Within r2SCAN + harmonic transition-state theory, migration of the Br interstitial in tetragonal TiAl (titanium aluminide) in P4/mmm (in the fastest direction, along [001]) (remark: not checked against measurements; run without spin, though r2SCAN would give the crystal moments; most of the impurity would be trapped at vacancies, so a measured diffusivity would be lower) is found to have a log10 diffusivity (m²/s, T = 100 °C) of -29.1, a log10 diffusivity (m²/s, T = 400 °C) of -18.7, a log10 diffusivity (m²/s, T = 800 °C) of -13.9, a diffusion E_a (local Arrhenius slope, 400 °C) of 1.72 eV and a log10 of the diffusion pre-exponential factor D_0 (m²/s) at 400 °C of -5.9.